Computed values

Compound & Space group & Method & Result \\
\hline
ferroelectric thiourea (CH$_4$N$_2$S) & - & HSE & calculated direct band gap 4.48 eV; calculated energy gap including spin-orbit interaction 4.47 eV \\
tetragonal AlO$_4$Ti$_2$ & I$\bar{4}$, No. 82 & HSE & calculated direct band gap 1.14 eV \\
orthorhombic AuNaS & Ccce, No. 68 & HSE & calculated direct band gap 3.30 eV; calculated energy gap including spin-orbit interaction 3.11 eV; calculated smallest direct gap including spin–orbit coupling (SOC) 3.18 eV \\
hexagonal Ba$_3$Fe$_2$IrO$_9$ & P6$_3$mc, No. 186 & HSE & calculated direct band gap 1.81 eV \\
monoclinic Br$_2$IRh & C2/m, No. 12 & HSE & calculated direct band gap 2.17 eV; calculated energy gap including spin-orbit interaction 2.06 eV; calculated smallest direct gap including spin–orbit coupling (SOC) 2.14 eV \\
monoclinic Cl$_6$CuKSc & C2, No. 5 & HSE & calculated direct band gap 3.12 eV \\
rhombohedral Cs$_2$F$_{12}$Ga$_3$Na & R$\bar{3}$m, No. 166 & HSE & calculated direct band gap 8.10 eV; calculated energy gap including spin-orbit interaction 8.02 eV \\
monoclinic Ba$_3$S$_{13}$V$_4$ & C2/c, No. 15 & r²SCAN+rVV10 & calculated direct band gap 1.29 eV \\
C2H15MgNO11S & P-1 & HSE & calculated direct band gap 7.37 eV; calculated energy gap including spin-orbit interaction 7.35 eV \\
triclinic C$_{14}$H$_{18}$Cl$_2$N$_2$O$_2$ & P$\bar{1}$, No. 2 & HSE & calculated direct band gap 4.49 eV; calculated energy gap including spin-orbit interaction 4.30 eV \\
K3Tl3SnBr8 & R-3m & HSE & calculated direct band gap 3.73 eV; calculated energy gap including spin-orbit interaction 3.53 eV; calculated smallest direct gap including spin–orbit coupling (SOC) 3.58 eV \\
monoclinic Mn$_2$Na$_2$Se$_6$Ti & C2/m, No. 12 & HSE & calculated direct band gap 0.78 eV \\